DFT results

crystal  symmetry  system  theory  remark  result
NiCu intermetallic  Cmmm, no. 65  -  LAK  doubtful: it includes the strain energy of another functional's geometry  E − E(CuPt-type) 45.81 meV/atom
RuFeTe4  P2/m  -1% uniaxial strain along [010]  DFT-PBEsol  -  volume per atom 21.4 Å³ per atom
scandium indium aluminum oxide (ScInAl2O6)  R3, no. 146  -2% biaxial strain in the (0001) plane  DFT-PBEsol  -  out-of-plane strain ε⊥ for the (0001) orientation 1.597 %
ordered In0.5Ga0.5S  -  free-standing 2D crystal, -0.5% biaxial strain in its plane  hybrid DFT (HSE06)  -  theoretical VBM–CBM gap 3.21 eV